Calculated properties

Compound; Space group; System; Theory; Result; lab value
LiSc2O3; Cmmm; -; r²SCAN; magnetization M 0.00 Bohr magnetons per atom; -
NiMgSiO4 olivine; -; -; r2SCAN+U; calculated Eg (direct) 4.04 eV; -
scheelite-type LuVO4; I41/a; ion: Cu, by: interstitial, directions: 1; r2SCAN (on a learned potential's structures, which DFT didn't relax again where its forces were small, with any size correction from that potential's own relaxations); copper interstitial migration energy along the most favorable pathway 1.352 eV; -
monoclinic Zr3Pb2O8; C2/m; -; HSE; calculated VBM–CBM gap 4.45 eV; -
cubic La32PN31(100) surface; Pm-3m; -; r²SCAN; surface energy σ 0.60 J m-2; -
cubic Fe3Ge(211) surface; Pm-3m; -; r²SCAN; surface energy σ 1.99 J m-2; -
monoclinic Zr4HfN(100) surface; C2/c; -; the study of adsorption in BEEF-vdW (on RPBE's structures); standard deviation σ_BEEF of the binding energy of adsorbed CO 0.36 eV; -
α-PbO2-type stannic oxide; Pbcn; -; G₀W₀@r2SCAN (with r2SCAN's spin-orbit coupling added); "calculated lowest direct G₀W₀ quasiparticle gap including SOC 3.70 eV; smallest vertical gap minus band gap by single-shot GW including spin-orbit effects 0.00 eV"; -
orthorhombic V3C2; Cmcm; -; the RPA on formation and cohesion (on r2SCAN's orbitals); energy of formation from the elements within the RPA -0.54 eV per atom; -
orthorhombic CrAlCa2O5; Ima2; -; r²SCAN; bulk elastic modulus 149 GPa; -
tetragonal ZnSrAsF; P4/nmm; -; derived from HSE06, and from the study of doping limits (r2SCAN, against HSE06's band edges); energy difference between the n-type and p-type doping limits 2.01 eV; -
cubic VIn3O6; Ia-3; -; r2SCAN+U; "mass density 6.56 g/cm3; formation energy with respect to competing phases 33 meV/atom"; -
tetragonal Sn15Mg16GeP32; I-4; -; r2SCANh; "calculated Eg^SOC 2.28 eV; mass density 3.40 g/cm3; formation energy with respect to competing phases 1 meV/atom"; -
orthorhombic SiSeS; Ima2; -; r2SCAN+D4; average volume per atom 26.8 A^3/atom; -
orthorhombic BCTSe (BaCu2SnSe4); Ama2; -; r²SCAN; heat of formation -0.88 eV per atom; -
triclinic Al2Fe3Si3; P-1; Cu_i defect; r2SCAN, against HSE06's band edges; "depth of the donor charge transition level from the CBM 0.51 eV; distance of the deepest charge transition level from the closer band edge 0.49 eV"; -
monoclinic In2MgCu2S5(010) surface; Cm; -; r²SCAN; surface energy σ 0.58 J m-2; -
tetragonal HgWTi2; P4/mmm; -; r²SCAN; heat of formation -0.11 eV per atom; -
KMoN2; I-42d; -; r²SCAN; average volume per atom 17.9 A^3/atom; -
monoclinic Sr2SiS4; P2_1/m; -; r²SCAN; "mass density 3.19 g/cm3; formation energy with respect to competing phases -61 meV/atom; energy of cohesion 4.69 eV per atom"; density = 3.18 g/cm³ (monoclinic, direct density measurement)
orthorhombic TaY15Si16; Cmm2; -; r²SCAN; calculated VBM–CBM gap 0.00 eV; -
MnPt2Se6; C2/m; -; r2SCAN+rVV10; "mass density 7.58 g/cm3; formation energy with respect to competing phases 23 meV/atom; energy of cohesion 4.05 eV per atom"; -
perovskite PdLaO3(001) surface; -; -; r²SCAN; surface energy σ 0.90 J m-2; -
hexagonal Fe3MnTa2(0001) surface; P6_3/mmc; -; r²SCAN; surface energy σ 2.76 J m-2; -